hafnon (hafnium silicate), nitrogen–phosphorus defect pair (N$_{O}$–P$_{Si}$), charge 0, atom: P with 1 N at 1.55 Å and 3 O at 1.57 to 1.58 Å, part of the defect by r²SCAN ΔSCF (remark: such values missed their lab check, which had only other elements) → P 2p core-level binding energy shift relative to substitutional P on the Si site in charge state +1 -1.49 eV, P 2p BE shift due to initial-state effects, relative to the P-on-Si defect at q = +1 -1.25 eV, final-state relaxation contribution to the P 2p BE shift (reference: P on the Si sublattice at charge +1) -0.24 eV
cubic gallium phosphide, gallium interstitial, charge +3, atom: P with 5 Ga at 2.38 to 2.53 Å, 2.4 Å from the defect by PBEsol ΔSCF on r²SCAN geometries (remark: such values missed their lab check, which had only other elements; one k-point can split like atoms by about 0.3 eV; less sure, as charge may have moved towards the hole) → P 2p XPS chemical shift relative to the defect-free host 1.12 eV